Simulation summary

Calculations on In (Im-3m) with DFT (PBE) yield a mean distance to the nearest neighbour of 3.292 Å, a lattice constant a of 3.802 Å and a mean distance from the In site to its 8 nearest neighbours of 3.292 Å.